formula, space group, case, theory, workfunction [eV]
titanium chromium carbide Ti₃CrC₄, P6₃/mmc, (101̄0) face, r2SCAN, 4.1